compound; symmetry; case; theory; remark; result
Ru-Al compound Ru2Al3; No. 139; (101)-oriented surface, film thickness 9.0 Å; r²SCAN; -; "mean nearest-neighbor separation 2.501 Å; film thickness measured between the outermost atomic centers 8.072 Å; minimum interatomic distance 2.435 Å"
C3 Si2 W1(010) slab; No. 44; film thickness 19.1 Å; r²SCAN; -; "mean nearest-neighbor separation 1.872 Å; film thickness measured between the outermost atomic centers 17.76 Å; minimum interatomic distance 1.758 Å"
Rh-Al compound RhAl8; No. 139; (100)-oriented surface, film thickness 16.8 Å; r²SCAN; -; "mean nearest-neighbor separation 2.688 Å; film thickness measured between the outermost atomic centers 15.24 Å; minimum interatomic distance 2.621 Å"
As1 F6 K1(001) slab; No. 12; film thickness 12.6 Å; HSE; -; "mean nearest-neighbor separation 1.872 Å; film thickness measured between the outermost atomic centers 10.83 Å; minimum interatomic distance 1.727 Å"
V2S3; R-3c; (11-20) surface, 5.6 Å film; r²SCAN; doubtful: the cells may be in different spin or electronic states, so their differences needn't come from the stated change; "mean nearest-neighbor separation 2.273 Å; film thickness measured between the outermost atomic centers 5.115 Å; minimum interatomic distance 2.227 Å"
sodium lithium lead antimonide (Na2Li2PbSb2); No. 166; (0001)-oriented surface, film thickness 8.4 Å; HSE; -; "mean nearest-neighbor separation 3.026 Å; film thickness measured between the outermost atomic centers 6.584 Å; minimum interatomic distance 2.932 Å"
Pb2Sn2S3Te; P-1; (100) surface, 20.7 Å film; r²SCAN; doubtful: the cells may differ in a second way, such as a distortion that only some of them made, so their differences needn't come from the stated change; mean nearest-neighbor separation 2.794 Å
TaTcIrAl; F-43m; (110) surface, 10.9 Å film; r²SCAN; -; "mean nearest-neighbor separation 2.621 Å; film thickness measured between the outermost atomic centers 8.966 Å; minimum interatomic distance 2.562 Å"
marcasite-type NiSe2; Pnnm; (001) surface, 5.4 Å film; r²SCAN; -; "mean nearest-neighbor separation 2.327 Å; film thickness measured between the outermost atomic centers 3.622 Å; minimum interatomic distance 2.251 Å"
Ti-Mo-Zn compound Ti3Mo2Zn; No. 123; (101)-oriented surface, film thickness 6.0 Å; r²SCAN; -; "mean nearest-neighbor separation 2.547 Å; film thickness measured between the outermost atomic centers 4.643 Å; minimum interatomic distance 2.474 Å"
Y-Au-Cu compound Y5AuCu4; No. 123; (110)-oriented surface, film thickness 9.8 Å; r²SCAN; -; "mean nearest-neighbor separation 2.837 Å; film thickness measured between the outermost atomic centers 7.635 Å; minimum interatomic distance 2.800 Å"
magnesium sulfide (MgS); No. 136; (101)-oriented surface, film thickness 10.5 Å; HSE; -; "mean nearest-neighbor separation 2.370 Å; film thickness measured between the outermost atomic centers 8.576 Å; minimum interatomic distance 2.319 Å"